First-principles data

## Cd diffusion in the Σ9 symmetric tilt grain boundary of fcc Cu with (221) boundary plane and [11̄0] tilt axis
r2SCAN meta-GGA results
remark: this method missed its lab check; may depend on the cell's width
activation energy in the easiest direction minus the bulk value: -0.92 eV
minimum Qgb plus segregation energy, relative to lattice diffusion: -1.33 eV